Calculated properties

| Crystal | Space group | Functional | p-type doping limit relative to the valence band maximum [eV] | n-type doping limit below the CBM [eV] |
|---|---|---|---|---|
| zinc-blende copper(I) iodide | - | the study of doping limits (r2SCAN, against HSE06's band edges) | -0.53 | 2.17 |
| Th₂RbP₃ | P3̄m1 | the study of doping limits (r2SCAN, against HSE06's band edges) | 0.40 | -0.59 |